Compound	Symmetry	Case	Functional	Calculated bandgap energy [eV]
PbSnPo2	R-3m	(10-10) surface, 8.0 Å film	GGA-PBEsol	0.5
Pb5S2SeTe2	Imm2	-	HSEsol	0.7
Zr2InAl	I-4m2	(100)-oriented surface, 10.4 Å thick layer	HSE12s	0.0
Sr2Rh3Sb4	Fmmm	(001) surface, 19.9 Å film	HSE	0.0
Mg3Pd2In	P4/mmm	(110) surface, 4.4 Å film	r²SCAN	0.0
Ti2ZnN MAX phase	-	(10-10)-oriented surface, 10.3 Å thick layer	HSE	0.0
LaMnRuP2	I-4m2	(100)-oriented surface, 6.0 Å thick layer	HSE	0.0
IrCu	-	thin (100)-oriented layer, approximately 11 Å thick, {111} in cubic notation, with silver replacing the outermost copper	HSE	0.0
HfZrO2	P321	-	GGA-PBEsol	0.0
TiTaB3	Cmcm	-	HSE	0.0
Ga4Al2AsSb5	C2	(100) surface, 6.4 Å film	HSE12s	0.6
Ru5Ir	P-62m	(10-10)-oriented surface, 8.1 Å thick layer	SCAN+rVV10	0.0